Calculated properties

Crystal	Symmetry	Theory	Theoretical band gap [eV]
V17Zr2	R-3m	r2SCAN	0.00
AlPd4NiP	P4/mmm	HSE06	0.00